{"compound": "orthorhombic SnSeTe (010) surface", "space_group": "Pnma", "system": "8.0 Å film", "method": "WC", "valence band maximum below the vacuum level [eV]": 4.82}
{"compound": "ScZrTi2P2", "space_group": "I4mm", "system": "neutral P vacancy (next to 4 Sc, 4 Ti and 1 Zr), 30-atom cell", "method": "DFT-r2SCAN", "mean density of states in a window of roughly ±0.4 eV centred on E_F [states/eV per atom]": 0.723}
{"compound": "trigonal KAgZrF6", "space_group": "P312", "system": "neutral interstitial H, 27-atom cell", "method": "HSEsol", "calculated largest energy gap near the Fermi level [eV]": 3.311, "calculated gap between the highest occupied and lowest unoccupied levels [eV]": 1.676, "total spin magnetic moment of the cell [μ_B]": 1, "largest local spin magnetic moment μ_spin [μ_B]": 0.198}
{"compound": "V2MoSi2", "space_group": "P4/mbm", "method": "r2SCAN-L", "calculated energy gap [eV]": 0.00}
{"compound": "orthorhombic CdZn2S3 (100) surface", "space_group": "Imm2", "system": "7.7 Å film", "method": "rev-vdW-DF2", "calculated E_g (direct) [eV]": 2.006}
{"compound": "tetragonal BaIrSbF", "space_group": "P4/nmm", "method": "DFT-r2SCAN", "mean density of states in a window of roughly ±0.4 eV centred on E_F [states/eV per atom]": 0.408}
{"compound": "tetragonal Rb2KTeH", "space_group": "P4/mmm", "system": "neutral vacancy on the H sublattice, 40-atom cell", "method": "DFT-HSE06", "calculated largest energy gap near the Fermi level [eV]": 1.754, "calculated gap between the highest occupied and lowest unoccupied levels [eV]": 1.239, "total spin magnetic moment of the cell [μ_B]": 1, "largest local spin magnetic moment μ_spin [μ_B]": 0.021}
{"compound": "hexagonal YHg3", "space_group": "P6_3/mmc", "method": "DFT-r2SCAN", "mean density of states in a window of roughly ±0.2 eV centred on E_F [states/eV per atom]": 0.463}
{"compound": "monoclinic FeOs2RuAl8", "space_group": "Pm", "method": "PET-OMat-S (machine-learned potential)", "atomic volume [Å³/atom]": 13.9}
{"compound": "zirconium triselenide", "system": "Sb-for-Se substitution (3-fold site) in a sheet, 16.7% Sb", "method": "WC", "remark": "doubtful: the cells may differ in a second way, such as a distortion that only some of them made, so their differences needn't come from the stated change", "mean density of states in a window of roughly ±0.4 eV centred on E_F [states/eV per atom]": 0.305}
{"compound": "TiTa2Si6", "space_group": "C222", "method": "DFT-r2SCAN", "calculated density [g/cm³]": 7.473, "mean nearest-neighbor separation [Å]": 2.560, "a-axis length [Å]": 4.745, "unit cell dimension b [Å]": 8.247, "c-axis length [Å]": 6.567, "avg. distance from Si to its 10 NNs [Å]": 2.678}
{"compound": "AuZnGe", "space_group": "F-43m", "system": "Ni substituting for Zn, 1 in 8", "method": "PET-OMat-S (machine-learned potential)", "substitutional energy [eV]": 0.66}
{"compound": "tetragonal YbBi2O4Br", "space_group": "P4/mmm", "system": "neutral native Br interstitial, 32-atom cell", "method": "r2SCAN+rVV10", "mean density of states in a window of roughly ±0.4 eV centred on E_F [states/eV per atom]": 0.360}
{"compound": "tetragonal ZrIr2Cu", "space_group": "P4/mmm", "system": "neutral vacancy on the Zr sublattice, 32-atom cell", "method": "HISS", "mean density of states in a window of roughly ±0.4 eV centred on E_F [states/eV per atom]": 0.560}
{"compound": "tetragonal Ta7Mo", "space_group": "P4/mmm", "method": "r2SCAN+SOC", "mean density of states in a window of roughly ±0.4 eV centred on E_F [states/eV per atom]": 1.178}
{"compound": "tetragonal W4Mn (100) surface", "space_group": "I4/m", "system": "10.3 Å film", "method": "HISS", "magnetic moment [μ_B/atom]": 0.64}
{"compound": "indium(III) nitride", "system": "Rh-for-In substitution, 1 in 18", "method": "DFT-r2SCAN", "substitutional energy [eV]": 3.59}
{"compound": "L12 TiPt3", "space_group": "Pm-3m", "system": "Ge substituting for Pt, 1 in 24", "method": "DFT-r2SCAN", "a-axis length [Å]": 3.923, "average distance from the dopant site to its 12 nearest neighbors [Å]": 2.780, "per-atom volume change ΔV/V_0 [%]": 0.185}
{"compound": "trigonal Zr6CoAs2", "space_group": "P31m", "system": "neutral interstitial B, 27-atom cell, from the pure elements", "method": "r2SCAN+rVV10", "formation enthalpy [eV]": -0.01}
{"compound": "monoclinic In3Au2P5", "space_group": "C2/m", "method": "TM", "remark": "doubtful: it includes the strain energy of another functional's geometry", "enthalpy of formation [eV atom⁻¹]": 0.11}
{"compound": "orthorhombic MnAu3", "space_group": "Fmmm", "method": "DFT-r2SCAN", "mean density of states in a window of roughly ±0.4 eV centred on E_F [states/eV per atom]": 0.291, "largest local spin magnetic moment μ_spin [μ_B]": 4.415}
{"compound": "orthorhombic Sn2SiGe3", "space_group": "Pmm2", "method": "DFT-r2SCAN", "a-axis length [Å]": 4.164, "unit cell dimension b [Å]": 12.67, "c-axis length [Å]": 5.938}
{"compound": "hexagonal TiCuAl", "space_group": "P-6m2", "system": "neutral Al on the Cu site, 36-atom cell, from the pure elements", "method": "r2SCAN+rVV10", "formation enthalpy [eV]": -0.50}
{"compound": "Sr2Ru3O8", "space_group": "C2/m", "system": "(110) surface, 5.4 Å film", "method": "DFT-PBEsol", "mean density of states in a window of roughly ±0.2 eV centred on E_F [states/eV per atom]": 0.603, "spin polarisation near the Fermi level [%]": 18.56, "largest local spin magnetic moment μ_spin [μ_B]": 0.425}